Computed values

optB88-vdW//rev-vdW-DF2 run on CH3 adlayer/C49-TiSi2(021) (Si-terminated, a < c < b), slab cell with a surface area of 1.36 nm² (remark: not checked against measurements) finished: adsorption energy per adsorbate averaged over the adlayer, 0.7 per square nanometre, negative if bound = -2.64 eV, adsorption energy per adsorbate averaged over the adlayer, 3.7 per square nanometre, negative if bound = -2.50 eV, adsorption energy per adsorbate averaged over the adlayer, 5.2 per square nanometre, negative if bound = -2.45 eV, adsorption energy per adsorbate averaged over the adlayer, 7.4 per square nanometre, negative if bound = -2.37 eV, adsorption energy per adsorbate averaged over the adlayer, 8.8 per square nanometre, negative if bound = -2.22 eV
optB88-vdW//rev-vdW-DF2 run on an adlayer of C6H6 on Mo(321), 1.11 nm² cell (remark: not checked against measurements) finished: adsorption energy per adsorbate averaged over the adlayer, 0.9 per square nanometre, negative if bound = -2.26 eV, adsorption energy per adsorbate averaged over the adlayer, 1.8 per square nanometre, negative if bound = -2.25 eV, adsorption energy per adsorbate averaged over the adlayer, 2.7 per square nanometre, negative if bound = -1.82 eV, adsorption energy per adsorbate averaged over the adlayer, 3.6 per square nanometre, negative if bound = -1.27 eV
optB88-vdW//rev-vdW-DF2 run on ethylbenzene adlayer on Ru(0001), 1.59 nm² cell, PhEt: ethylbenzene (remark: not checked against measurements) finished: adsorption energy per adsorbate averaged over the adlayer, 0.6 per square nanometre, negative if bound = -2.41 eV, adsorption energy per adsorbate averaged over the adlayer, 1.3 per square nanometre, negative if bound = -2.29 eV, adsorption energy per adsorbate averaged over the adlayer, 1.9 per square nanometre, negative if bound = -2.17 eV, adsorption energy per adsorbate averaged over the adlayer, 2.5 per square nanometre, negative if bound = -1.93 eV
RPBE//rev-vdW-DF2 run on an adlayer of NO on Rh(111), 1.01 nm² cell finished: adsorption energy per adsorbate averaged over the adlayer, 12.9 per square nanometre, negative if bound = -1.44 eV, adsorption energy per adsorbate averaged over the adlayer, 15.9 per square nanometre, negative if bound = -0.97 eV
rev-vdW-DF2 run on adlayer of iPr-dad on Al/Co-terminated CoAl(110), 1.6 nm² cell, iPr-dad: 1,4-diisopropyl-1,4-diazabutadiene (remark: not checked against measurements; a forced packing, past saturation) finished: adsorption energy per adsorbate averaged over the adlayer, 2.5 per square nanometre, negative if bound = -1.80 eV
optB88-vdW//rev-vdW-DF2 run on an adlayer of chd on Ir(211), 1.82 nm² cell, chd: 1,3-cyclohexadiene (remark: not checked against measurements) finished: adsorption energy per adsorbate averaged over the adlayer, 0.5 per square nanometre, negative if bound = -3.33 eV, adsorption energy per adsorbate averaged over the adlayer, 1.1 per square nanometre, negative if bound = -3.30 eV, adsorption energy per adsorbate averaged over the adlayer, 1.6 per square nanometre, negative if bound = -3.23 eV, adsorption energy per adsorbate averaged over the adlayer, 2.2 per square nanometre, negative if bound = -3.19 eV, adsorption energy per adsorbate averaged over the adlayer, 2.7 per square nanometre, negative if bound = -2.53 eV, adsorption energy per adsorbate averaged over the adlayer, 3.3 per square nanometre, negative if bound = -2.01 eV